DFT results

Nb3Ba5O3F20 (P63/m) | r²SCAN | shear modulus μ 23.5 GPa | Young's modulus (Y) 61.5 GPa | Poisson coefficient 0.31 | density ρ 4.83 g/cm3 | K 53.4 GPa | elastic anisotropy (universal index) 0.37
Ca3As2 (calcium arsenide) (P-3m1) | r²SCAN+rVV10 | shear modulus μ 19.7 GPa | Young's modulus (Y) 50.6 GPa | Poisson coefficient 0.29 | density ρ 3.21 g/cm3 | K 34.5 GPa | elastic anisotropy (universal index) 3.6; vs measured: Ca3As2 (phase not stated): density = 3.031 g/cm³ (298 K)